First-principles data

Compound & System & Functional & Remark & Transition-state energy (relative to the separated reactants) [eV] & Activation barrier (from the adsorbed state) [eV] \\
\hline
amorphous SiO2 surface bearing 4.1 OH groups per nm² & reaction O-[C5H15N2Si]* + Ru(EtCp)2 → O-Ru(EtCp)* + [C5H15N2Si]EtCp (Ru(EtCp)2 = bis(ethylcyclopentadienyl)ruthenium) at a full inhibitor layer of tris(dimethylamino)(methyl)silane (bound by SiMe(NMe2)3 + H* → SiC5H15N2* + C2H7N; 1.4 per nm²), simulation cell cross-section 1.45 nm² & optB88-vdW//r2SCAN+rVV10 & not checked against measurements; from a constrained structure, not a true saddle; one patch of a glass that a learned potential made; the slab has a lower form & 3.58 & 4.74 \\